Within DFT-LDA, Ni2AuSn (space group No. 123) (+3.6% biaxial strain in the (001) plane, other dimensions held) is found to have a density of electronic states g(E) within roughly 0.2 eV on either side of the Fermi level of 0.558 states/eV per atom, an average electron speed at the Fermi level of 3.937 10⁵ m/s, a ΔE vs. the undeformed cell of 39.25 meV/atom and a direction-averaged in-plane stress σ_ip (positive for tension) of 11.49 GPa. Ga4Bi3P (space group P-43m) (on the lattice of Ga4Sb3P) was studied in GGA-PBE (remark: doubtful), where its density of electronic states g(E) within roughly 0.2 eV on either side of the Fermi level equals 0.062 states/eV per atom. Within GGA-PBEsol, ordered Sn0.25Ge0.625Si0.125 (space group No. 160) (-3% biaxial strain in the (0001) plane, other dimensions held) is found to have a density of electronic states g(E) within roughly 0.2 eV on either side of the Fermi level of 0.200 states/eV per atom. Within r²SCAN, La2TiRuO6 (space group No. 123) is found to have a density of electronic states g(E) within roughly 0.2 eV on either side of the Fermi level of 0.219 states/eV per atom. NaLi2 (space group No. 227) (at 2.5 GPa) was studied in GGA-PBE, where its density of electronic states g(E) within roughly 0.2 eV on either side of the Fermi level equals 0.456 states/eV per atom. Within GGA-PBEsol, Zr2N (space group No. 136) (-4.5% biaxial strain in the (001) plane, other dimensions held) is found to have a density of electronic states g(E) within roughly 0.2 eV on either side of the Fermi level of 0.545 states/eV per atom, a ΔE vs. the undeformed cell of 100.1 meV/atom and a direction-averaged in-plane stress σ_ip (positive for tension) of -24.72 GPa. AgRu3 (space group Pm-3m) (on the lattice of Ru3Rh) was studied in PW91, where its density of electronic states g(E) within roughly 0.2 eV on either side of the Fermi level equals 1.459 states/eV per atom, its average electron speed at the Fermi level equals 3.543 10⁵ m/s, its spin polarisation in the vicinity of the Fermi level equals 16.49 % and its maximum site-projected spin moment equals 0.369 Bohr magnetons. Pt3NiGe2Si2 (space group Pm) (-1.5% biaxial strain in the (001) plane) was studied in GGA-PBEsol, where its density of electronic states g(E) within roughly 0.2 eV on either side of the Fermi level equals 0.297 states/eV per atom, its ΔE vs. the undeformed cell equals 5.456 meV/atom and its direction-averaged in-plane stress σ_ip (positive for tension) equals -3.846 GPa. Within r²SCAN, IrRh (space group No. 47) (-1.5% uniaxial strain along [001]) is found to have a density of electronic states g(E) within roughly 0.2 eV on either side of the Fermi level of 1.070 states/eV per atom, a ΔE vs. the undeformed cell of 5.465 meV/atom and a uniaxial stress (+ tensile, − compressive) of -8.403 GPa. Within GGA-PBEsol, Mn3FeSi4 (space group R3) (+1.5% shear strain between [1-100] and [0001]) is found to have a density of electronic states g(E) within roughly 0.2 eV on either side of the Fermi level of 0.764 states/eV per atom, a spin polarisation in the vicinity of the Fermi level of -39.16 %, a maximum site-projected spin moment of 0.838 Bohr magnetons, a ΔE vs. the undeformed cell of 1.110 meV/atom and a shear stress of 2.123 GPa. copper antimony ditelluride (space group No. 160) (at 4 GPa) was studied in DFT-LDA, where its density of electronic states g(E) within roughly 0.2 eV on either side of the Fermi level equals 0.552 states/eV per atom and its average electron speed at the Fermi level equals 6.652 10⁵ m/s. Within r²SCAN, SnSi2 (space group No. 225) is found to have a density of electronic states g(E) within roughly 0.2 eV on either side of the Fermi level of 0.556 states/eV per atom, an average electron speed at the Fermi level of 11.76 10⁵ m/s and an E − E(P3m1) of 732.7 meV/atom. Within DFT-LDA, 1T-cobalt ditelluride is found to have a density of electronic states g(E) within roughly 0.2 eV on either side of the Fermi level of 0.498 states/eV per atom and an average electron speed at the Fermi level of 5.868 10⁵ m/s. platinum monogermanide (space group No. 164) was studied in DFT-LDA, where its density of electronic states g(E) within roughly 0.2 eV on either side of the Fermi level equals 0.375 states/eV per atom. WReS2Te2 (space group P-6m2) was studied in DFT-LDA, where its density of electronic states g(E) within roughly 0.2 eV on either side of the Fermi level equals 0.352 states/eV per atom. Within r²SCAN, B1 gallium phosphide is found to have a density of electronic states g(E) within roughly 0.2 eV on either side of the Fermi level of 0.525 states/eV per atom and an average electron speed at the Fermi level of 8.048 10⁵ m/s. Within rSCAN, TiTaIr4 (space group No. 216) is found to have a density of electronic states g(E) within roughly 0.2 eV on either side of the Fermi level of 1.292 states/eV per atom. CaZn2Cu3 (space group No. 65) (+3% uniaxial strain along [100], other dimensions held) was studied in r²SCAN (remark: doubtful: the k-mesh, or the interpolation on it, may be too coarse), where its density of electronic states g(E) within roughly 0.2 eV on either side of the Fermi level equals 0.427 states/eV per atom. Within DFT-LDA, Pb2ZrNbO6 (space group No. 123) is found to have a density of electronic states g(E) within roughly 0.2 eV on either side of the Fermi level of 0.348 states/eV per atom. Within RPBE, vanadium pentoxide (space group No. 139) is found to have a density of electronic states g(E) within roughly 0.2 eV on either side of the Fermi level of 0.303 states/eV per atom. Within RPBE, HfCoNiSi2 (space group I-4m2) (+3.6% biaxial strain in the (110) plane) is found to have a density of electronic states g(E) within roughly 0.2 eV on either side of the Fermi level of 0.625 states/eV per atom, a spin polarisation in the vicinity of the Fermi level of 2.85 % and a maximum site-projected spin moment of 0.399 Bohr magnetons. Sn2C3Si3 (space group No. 6) was studied in GGA-PBEsol, where its density of electronic states g(E) within roughly 0.2 eV on either side of the Fermi level equals 0.252 states/eV per atom. CeB3C3 (space group No. 160) (+3% biaxial strain in the (0001) plane) was studied in GGA-PBE (remark: doubtful), where its density of electronic states g(E) within roughly 0.2 eV on either side of the Fermi level equals 0.588 states/eV per atom and its spin polarisation in the vicinity of the Fermi level equals 19.72 %. ordered W0.5Mo0.5C (space group No. 25) was studied in GGA-PBEsol, where its density of electronic states g(E) within roughly 0.2 eV on either side of the Fermi level equals 0.187 states/eV per atom and its average electron speed at the Fermi level equals 5.044 10⁵ m/s.